Calculations on Sr₃In₁₁ (C2/m) with vdW-DF-cx yield a density of states within about 0.4 eV of the Fermi energy of 0.380 states/eV per atom.